Calculated properties

compound	space group	system	method	result
Cu6TaNbS8	P-4m2	(110) surface, ending in half a plane of Cu over 4 S	r2SCAN	outward relaxation of surface Cu atoms relative to the slab center -0.27 Å
monoclinic C14H10AgN5O3S2(001) surface	#13	top layer O, then AgNO, from the bulk band edges	r2SCAN+rVV10	VBM depth below vacuum 7.13 eV
rhombohedral C3NSc8(01-15) surface	#166	top layer 2 Sc, then 2 C and, on the other side, top layer 2 Sc, then CN	r2SCAN	γ_avg 1.42 J m-2; mean surface stress (fxx + fyy)/2 (tension positive) 1.1 N/m
cubic double perovskite barium zinc tungstate(110) surface	-	top layer 2 O, then Ba2ZnWO2, from the bulk band edges	r2SCAN	electron affinity χ 2.89 eV